Calculated properties

## orthorhombic Pt4GeSi3 (space group Pmn2_1), neutral platinum vacancy (V_Pt) (site 3 of 3), calculated in a cell of 32 atoms
DFT-PBEsol results
average outward breathing displacement of the defect's nearest neighbours: -0.105 Å
largest displacement magnitude among host-lattice atoms: 0.225 Å